Q: What does HSE06 give for Ru4CoAl5 (P4/mmm)?
A: The density of states within about 0.2 eV of the Fermi level is 0.496 states/eV per atom.

Q: What does HSE06 give for a (111)-oriented surface of Sc6Al2O (Fm-3m) (d_slab = 15.2 Å)?
A: The density of states within about 0.2 eV of the Fermi level is 0.793 states/eV per atom.

Q: What does r2SCAN+SOC give for the (10-10) surface of BaRh2Sn (P63/mmc) (11.8 Å film)?
A: The density of states within about 0.2 eV of the Fermi level is 0.727 states/eV per atom.

Task: estimate the BEEF-vdW result for a (001)-oriented surface of Ti5VRh6 (Immm) (d_slab = 12.1 Å).
Answer: density of states within about 0.2 eV of the Fermi level 0.922 states/eV per atom

Task: estimate the r2SCAN+rVV10 result for a (001)-oriented surface of Ni2AuCu8 (C2/m) (d_slab = 11.0 Å).
Answer: density of states within about 0.2 eV of the Fermi level 0.451 states/eV per atom

Q: What does rVV10 give for an ultrathin sheet of MoSn4S10 (C2/m) (thickness 1 layer)?
A: The density of states within about 0.2 eV of the Fermi level is 0.275 states/eV per atom, the spin polarisation near the Fermi level is 27.48 % and the largest spin moment on one atom is 0.548 μB.

Task: estimate the r2SCAN result for the (110) surface of Ti2Ag5 (I4/mmm) (6.1 Å film).
Answer: density of states within about 0.2 eV of the Fermi level 0.894 states/eV per atom

Task: estimate the r2SCAN result for a (101)-oriented surface of Hf4CoAg (P4/mmm) (d_slab = 9.1 Å).
Answer: density of states within about 0.2 eV of the Fermi level 0.849 states/eV per atom and spin polarisation near the Fermi level 3.11 %

Q: What does BEEF-vdW give for a (10-10)-oriented surface of Sr2MgNiIn6 (P-3m1) (d_slab = 6.0 Å) (remark: doubtful)?
A: The density of states within about 0.2 eV of the Fermi level is 0.668 states/eV per atom.

Task: estimate the r2SCAN result for the (010) surface of Hf5ZrRu6 (Cmmm) (6.8 Å film) (remark: doubtful).
Answer: density of states within about 0.2 eV of the Fermi level 0.655 states/eV per atom

Task: estimate the rev-vdW-DF2 result for SrZn2In (R3m).
Answer: density of states within about 0.2 eV of the Fermi level 0.449 states/eV per atom and mean Fermi velocity 6.379 10⁵ m/s

Task: estimate the r2SCAN result for YC (C2/m).
Answer: density of states within about 0.2 eV of the Fermi level 0.577 states/eV per atom

Task: estimate the r2SCAN+SOC result for Sc2W2C3 (C2/m).
Answer: density of states within about 0.2 eV of the Fermi level 0.304 states/eV per atom

Task: estimate the HISS result for BaPtPdAl2 (Cmme).
Answer: density of states within about 0.2 eV of the Fermi level 0.527 states/eV per atom

Q: What does HSE06 give for Ti8In (I4/mmm)?
A: The density of states within about 0.2 eV of the Fermi level is 0.561 states/eV per atom.

Task: estimate the LDA result for the (10-10) surface of BaMg2 (P63/mmc) (5.7 Å film).
Answer: density of states within about 0.2 eV of the Fermi level 0.838 states/eV per atom

Task: estimate the rMS-RPBEl result for a (110)-oriented surface of TiW2Mn (F-43m) (d_slab = 8.6 Å).
Answer: density of states within about 0.2 eV of the Fermi level 0.841 states/eV per atom, spin polarisation near the Fermi level -14.51 % and largest spin moment on one atom 2.806 μB

Task: estimate the HSE06 result for a (100)-oriented surface of BaAu2GaSi (P4/nmm) (d_slab = 9.1 Å) (remark: doubtful).
Answer: density of states within about 0.2 eV of the Fermi level 0.399 states/eV per atom

Task: estimate the HSEsol result for a (100)-oriented surface of HfIrGe (Pnma) (d_slab = 6.5 Å).
Answer: density of states within about 0.2 eV of the Fermi level 0.319 states/eV per atom

Q: What does PBEsol give for a (10-10)-oriented surface of Zr3Ru2NiGa3 (P-62m) (d_slab = 12.3 Å)?
A: The density of states within about 0.2 eV of the Fermi level is 0.697 states/eV per atom.

Q: What does r2SCAN give for a (110)-oriented surface of AuZn4Ga (P4/mmm) (d_slab = 4.8 Å) (remark: doubtful)?
A: The density of states within about 0.2 eV of the Fermi level is 0.393 states/eV per atom.

Q: What does HSE06 give for a (11-20)-oriented surface of Hf4C2SbAs (P-6m2) (d_slab = 6.7 Å)?
A: The density of states within about 0.2 eV of the Fermi level is 0.414 states/eV per atom.

Task: estimate the LDA result for an ultrathin sheet of VSCl (C2/m) (thickness 1 layer).
Answer: density of states within about 0.2 eV of the Fermi level 0.779 states/eV per atom, spin polarisation near the Fermi level -2.53 % and largest spin moment on one atom 0.093 μB

Q: What does r2SCAN give for the (110) surface of YScAuAg (P4mm) (9.7 Å film)?
A: The density of states within about 0.2 eV of the Fermi level is 0.842 states/eV per atom.